Calculated properties

| crystal | system | method | remark | result |
|---|---|---|---|---|
| hydroxylated alpha-Al₂O₃ (0001) surface with 15.3 bridging OH groups per square nanometre | reaction O-H* + Mn(iPr-amd)2 → O-Mn(iPr-amd)* + HiPr-amd (first ligand exchange; iPr-amd = N,N'-diisopropylacetamidinato), 1.37 nm² cell | RPBE//r2SCAN+rVV10 | not checked against measurements; a bond of the adsorbed molecule has already changed | adsorption energy before reaction (negative if bound) 2.08 eV |
| clean m-WO₃(001) | etch step Br2(g) → Br (on 1 O) + Br (on 1 W) (Br2 breaking its Br-Br bond), 1.08 nm² cell | HSE06-D3(BJ)//r2SCAN+rVV10 | not checked against measurements | adsorption energy before reaction (negative if bound) -0.62 eV; reaction energy relative to the separated reactants 0.98 eV |